DFT results

[r2SCAN] Cl on O's site in amorphous InGaZnO4 of low density (4.75 g/cm³), at an O site originally bonded to Ga at 1.80 Å, Zn at 1.91 Å, Zn at 2.10 Å, Fermi level at the conduction band minimum, against ½Cl2 and ½O2 (remark: a learned potential made the glass; not checked against measurements; one site in one model): E_f (q = +1) = 0.87 eV
[RPA+rSE@PBEsol//r²SCAN+rVV10] CF2 adsorbed on α-quartz SiO2(0001) with 9.7 geminal silanols per nm², coverage 0.70 per nm², intact (remark: not checked against measurements; at best metastable, as a reacted form is lower in r2SCAN+rVV10): E_ads (negative for stable adsorption) = -0.23 eV